First-principles data

## defect chalcopyrite manganese thiogallate
r²SCAN results
energy above hull: 0.0 meV/atom
cohesive energy: 3.88 eV/atom
density: 3.50 g/cm³
experimental value: MnGa2S4 (α, C2/c): density = 3.6 g/cm³ (X-ray density)

## stannite Cu2HgSnTe4, antisite Hg on the Cu sublattice (Hg(Cu)), Δμ at the growth limit of lowest defect ΔHf
r2SCAN+rVV10 with HSE06 band edges results
remark: further charges may be stable
formation energy with Fermi level at valence band top (charge +1): 0.06 eV
formation energy with Fermi level at valence band top (charge 0): 0.44 eV

## As2S1.875Se1.125 (space group P21/c), random substitutional alloy
r2SCAN+rVV10 results
energy of formation: -0.15 eV/atom

## cubic Zn3BeSe4 (space group P-43m), Se monovacancy (V(Se)), Δμ at the growth limit of lowest defect ΔHf
r2SCAN with HSE06 band edges results
formation energy with Fermi level in mid gap: 2.04 eV

## cubic CuNbF6 (space group Fm-3m), (1 1 0) slab, terminated by 2 F over CuNbF2
r²SCAN results
computed gap at face: 0.70 eV

## wurtzite boron arsenide, (11-20) slab, terminated by BAs over BAs, from the bulk band edges
r²SCAN results
electron affinity: 3.34 eV

## rhombohedral Lu3AlO6 (space group R-3), (11-20) slab, terminated by half a layer of O over Lu, from the bulk band edges
HSE06 results
ionization energy: 6.39 eV

## cubic Ca3AlO (space group Pm-3m), neutral O monovacancy (V(O)), at the O-rich extreme
r²SCAN results
unrelaxed formation energy: 7.08 eV
change of net moment: 1 μB

## stannite copper zinc silicon sulfide, Al substituting for Zn (Al(Zn)), Δμ at the growth limit of lowest defect ΔHf
r2SCAN with HSE06 band edges results
formation energy with Fermi level in mid gap: 0.94 eV

## monoclinic barium pentatitanate (BaTi5O11) (space group P21/c), O monovacancy (V(O)), 4e site at (0.48, 0.24, 0.24), most favorable growth conditions for the defect
r2SCAN with HSE06 band edges results
remark: further charges may be stable
formation energy with Fermi level at valence band top (charge +2): -5.47 eV

## monoclinic Ag4P2S7 (space group C2/c), Cl substituting for S (Cl(S)), Wyckoff position 8f (0.0, 0.37, 0.6)
r2SCAN with HSE06 band edges results
transition level above valence band (+1/-1): 1.53 eV
transition level below conduction band (+1/-1): 1.37 eV

## zinc-blende gallium arsenide (space group F-43m), S substituting for As (S(As)), Δμ at the growth limit of lowest defect ΔHf
r2SCAN with HSE06 band edges results
remark: further charges may be stable
formation energy with Fermi level in mid gap: 0.58 eV